According to hybrid DFT (HSE06), Ti$_{3}$C$_{2}$N (P$\bar{3}$m1, trigonal) has a ΔH$_{f}$ of -1.3 eV atom⁻¹.

According to HISS, MoSi$_{5}$Sn$_{6}$ (P3m1, trigonal) has a net magnetic moment μ of 0.2 μ_B/atom.

At the MACE-MPA-0 (machine-learned potential) level, ZrSc$_{3}$Au$_{4}$ intermetallic (I4mm, tetragonal) (remark: doubtful: the cell and its end members may not have kept one structure) shows an excess enthalpy over a mechanical mixture of P4/nmm ZrAu and P4/nmm ScAu of 23.45 meV/atom.

At the hybrid DFT (HSE06) level, Ta$_{3}$Sc$_{2}$Zn intermetallic (P4/mmm, tetragonal) shows a computed energy gap of 0.0 eV.